First-principles data

* amorphous SiO2 with 4.1 OH per nm², band of the Si-O stretch of O bonded to Hf and Si (mixed with the antisymmetric Hf-O stretch of O bonded to Hf and Si; the lower in wavenumber of 2 such; one mode per cell) at the reacting site after the step (O)2HfCl2* + H2O → (O)2HfCl(OH)* + HCl (earlier: HfCl4 binds at O-H and loses Cl as HCl, then the grafted group loses Cl as HCl to another O-H), 1.5 nm² cell: HSE06-D3(BJ) (remark: one small patch, and a learned potential made the glass; the product may have lower forms) avg. bond length (stretching bonds) 1.595 Å